DFT results

amorphous In-Ga-Zn oxide (In:Ga:Zn = 1:2:1), 12 O atoms (those within 4 Å of the defect) at an O vacancy (charge 0; the missing O was bonded to 3 In and 1 Ga; nearest metals In at 1.3 Å, Ga at 2.0 Å, In at 2.4 Å, In at 2.5 Å and Zn at 3.1 Å) by r2SCAN (remark: not checked against measurements; a learned potential made the glass) → initial-state contribution to the mean oxygen 1s binding-energy shift from the same atoms in the absence of the defect 0.09 eV